Calculated properties

Compound, Symmetry, Method, Formation energy [eV per atom]
Sr4SnI4, No. 12, r²SCAN+rVV10, -1.56